* Zr3O [R-3c]: r2SCAN shear modulus μ 64 GPa, Young modulus 166 GPa
* monoclinic W2IrB6 [C2/m], no spin: r2SCAN shear modulus μ 222 GPa, Young modulus 538 GPa